formula	case	theory	remark	mean F-Ge ICOHP (added F bonded to 2 Ge) [eV]	mean F-Ge bond order ICOBI (added F bonded to 2 Ge)
fluorinated rutile GeO2(110), with 5.6 terminal F and 5.6 bridging F per nm², after replacing 0.9 O per nm² by 2 F each	1.07 nm² cell	r²SCAN+rVV10	a rebuilt layer, which a real surface needn't reach; from a provisional projection; sensitive to the slab's thickness	-4.56	0.37